{"formula": "TiTaNbHfC4", "sg": "P-1", "xc": "HSE06 hybrid DFT", "remark": "doubtful: it includes the strain energy of another functional's geometry", "HfNbTi2C4–HfNbTa2C4 mixing energy (C2/m endmembers as reference) [meV atom⁻¹]": -15.10}